Compound  Space group  Method  K_0 [GPa]
monoclinic AgPtNi2Cd3Sn3  Pm, monoclinic  MACE-MPA-0 (machine-learned potential)  76